Computed values

Crystal; Space group; System; Functional; Remark; Result
BiSc2Ba3O9; P-3m1; neutral Sc-on-Ba antisite (site 1 of 2), 30-atom supercell; GGA-PBEsol; -; DOS near EF (about ±0.4 eV) 0.490 states/eV per atom
AlZr6N; R-3; -; GGA-PBEsol; -; lowest optical-branch frequency at the BZ center (negative for an imaginary mode) 80.99 1/cm
ZnNi4Ca2P3; P-4m2; neutral C in an interstitial position, 30-atom supercell, elemental reference states; GGA-PBEsol; -; formation energy E_f 2.27 eV
Al3Cu2Co; P3m1; (11-20) facet, film thickness 8.2 Å; HSE; -; work function 4.15 eV
PdRhLaSbAs; -; slab cut parallel to the (100) plane, around 9 Å in thickness, indices relative to the ordered structure's axes, outermost Rh exchanged for Ir; HSE03; -; work function 4.20 eV
InZnNO; Pca2_1; -; N12-SX; -; "strong optical absorption onset E_onset at 10 μm⁻¹ 1.982 eV; reflectivity at 589 nm 19.00 %; n(589 nm) 2.395; extinction coefficient at 589 nm 0.548; n(193 nm) 2.334; extinction coefficient at 193 nm 1.019"
Y8C4Bi; C2/m; neutral native Y interstitial, 26-atom supercell, elemental reference states; r²SCAN; -; formation energy E_f 3.36 eV
Sr6GeN2; C2/m; -; PET-OMat-S (machine-learned potential); without LO-TO splitting; highest Γ-point phonon frequency 331 1/cm